First-principles data

DD-PBE0 on HSE06 geometries predicts that Sc on Hf's site next to Si on Hf's site in monoclinic HfO2 in P21/c (charge -2, spin 1/2, about C1 symmetry, nucleus: Hf with 7 O at 2.03 to 2.25 Å, 3.44 Å from the atom with the most spin) has a net unpaired spin inside the atomic Voronoi polyhedron of 0.010 electrons.